DFT results

## amorphous 38La2O3–43.8SiO2–8Al2O3–10.2TiO2 (mol%)
r²SCAN+rVV10 results
remark: a learned potential made the glass
volumetric mass density: 4.890 g/cm³
E: 80.5 GPa
mean coordination of the cations: 5.84
avg. bond length: 2.239 Å
ΔEf: -3.49 eV/atom

## amorphous 67.5HfO2–18.3Al2O3–7.1TiO2–7.1ZrO2 (mol%)
r²SCAN+rVV10 results
remark: a learned potential made the glass
volumetric mass density: 7.282 g/cm³
E: 146 GPa
mean coordination of the cations: 5.81
avg. bond length: 2.030 Å
ΔEf: -3.55 eV/atom

## amorphous Al38Si33La29 oxide
a learned potential results
volumetric mass density: 3.845 g/cm³
atomic density: 71.41 atoms/nm³
average cation CN: 5.012

## amorphous 64.6HfO2–22Ta2O5–13.4TiO2 (mol%)
r²SCAN+rVV10 results
remark: a learned potential made the glass
volumetric mass density: 8.332 g/cm³
E: 127 GPa
mean coordination of the cations: 6.16
avg. bond length: 2.049 Å
ΔEf: -3.42 eV/atom

## amorphous 45.4HfO2–33.5TiO2–8.1Al2O3–13ZrO2 (mol%)
r²SCAN+rVV10 results
remark: a learned potential made the glass
volumetric mass density: 6.499 g/cm³
E: 137 GPa
mean coordination of the cations: 5.94
avg. bond length: 2.027 Å
ΔEf: -3.51 eV/atom

## amorphous 63Y2O3–27Ta2O5–10Al2O3 (mol%)
r²SCAN+rVV10 results
remark: a learned potential made the glass
volumetric mass density: 6.124 g/cm³
E: 116 GPa
mean coordination of the cations: 6.19
avg. bond length: 2.191 Å
ΔEf: -3.59 eV/atom

## a-Si32Te53S15
r²SCAN+rVV10 results
remark: a learned potential made the glass
volumetric mass density: 3.880 g/cm³
E: 14.7 GPa
average coordination number Z: 2.68
avg. bond length: 2.460 Å
ΔEf: -0.120 eV/atom

## amorphous 48TiO2–52TeO2 (mol%)
r²SCAN+rVV10 results
remark: a learned potential made the glass
volumetric mass density: 4.767 g/cm³
E: 65.6 GPa
mean coordination of the cations: 4.58
avg. bond length: 1.934 Å
ΔEf: -2.15 eV/atom

## a-Ga12Si6Te59S23
a learned potential results
volumetric mass density: 4.729 g/cm³
atomic density: 30.71 atoms/nm³
MCN: 2.605

## amorphous 78.1Al2O3–12.4Y2O3–9.5HfO2 (mol%)
r²SCAN+rVV10 results
remark: a learned potential made the glass
volumetric mass density: 3.935 g/cm³
E: 156 GPa
mean coordination of the cations: 4.98
avg. bond length: 1.920 Å
ΔEf: -3.35 eV/atom

## amorphous 90SiO2–10ZrO2 (mol%)
r²SCAN+rVV10 results
remark: a learned potential made the glass
volumetric mass density: 2.489 g/cm³
E: 67.3 GPa
mean coordination of the cations: 4.13
avg. bond length: 1.674 Å
ΔEf: -3.02 eV/atom

## amorphous 47.3ZnO–18.3In2O3–34.3SnO2 (mol%)
r²SCAN+rVV10 results
remark: a learned potential made the glass
volumetric mass density: 6.462 g/cm³
E: 108 GPa
mean coordination of the cations: 5.24
avg. bond length: 2.075 Å
ΔEf: -1.70 eV/atom